Simulation summary

bare Ru(0001), reaction C8H20NSi* → CH2* + C7H18NSi* at a full inhibitor layer of (tert-butyl)(dimethylamino)dimethylsilane (bound by SiMe2(tBu)(NMe2) → SiC8H20N* + ½ H2; 1.9 per nm²), 1.57 nm² cell | transition-state theory on rev-vdW-DF2//r²SCAN+rVV10 (remark: r2SCAN+rVV10 missed its lab check on layers' densities and losses; other bonds change too; the products may lie far above their lowest places; with estimated vibrations) | common logarithm of the rate coefficient for the reverse process (per second) at 250 °C 10.9